Computed values

* AuAl₂ on top of AlGaAs₂ (001): DFT (r2SCAN) interface energy 0.97 J/m²